1. CrTiO3 (R3c): r²SCAN largest atomic magnetic moment 2.20 μB, μ_0M 0.47 T, magnitude of the spin polarisation of the Fermi-level density of states 100 %, energy of the lowest non-ferromagnetic order relative to the ferromagnetic state 61 meV per magnetic atom
2. lead molybdenum sulfide Chevrel phase: r²SCAN theoretical density 5.97 g/cc, energy above the lowest-energy combination of other phases -14 meV per atom, cohesive energy E_c 4.79 eV atom⁻¹, density of states at the Fermi level 0.45 per eV per atom; vs measured: density = 6.18 g/cm³ (Chevrel)
3. SCl4 (I-43m): r2SCAN+D4 magnetic moment per atom 0.00 μ_B/atom
4. MgSnO3 (R3c): GGA-PBE theoretical density 5.49 g/cc, energy above the lowest-energy combination of other phases 7 meV per atom, cohesive energy E_c 4.86 eV atom⁻¹
5. Na2UF6 (P-3): r2SCAN+U theoretical density 5.75 g/cc; vs measured: Na2UF6 (α, disordered fluorite type, Fm-3m): density = 5.08 g/cm³ (X-ray density, X-ray diffraction)
6. FeF2 (iron difluoride) (Pbcn): GGA-PBE enthalpy of formation -1.90 eV atom⁻¹; vs measured: FeF2 (P42/mnm): formation enthalpy = -702.9 kJ/mol (298 K)
7. Lu2CoSi3 (P6/mmm): r²SCAN V/N 17.2 A^3/atom
8. O2H5Br (Pm): HSE computed minimum direct band gap 5.60 eV
9. Nd4O4BrCl3 (P4mm): GGA-PBE V/N 19.5 A^3/atom
10. MgHgSiS4 (I-4): r²SCAN enthalpy of formation -0.84 eV atom⁻¹
11. RbMo3S3 (P63/m): r²SCAN theoretical density 4.91 g/cc, cohesive energy E_c 4.73 eV atom⁻¹
12. Cs3Au3P2 (R-3m): r²SCAN magnetic moment per atom 0.00 μ_B/atom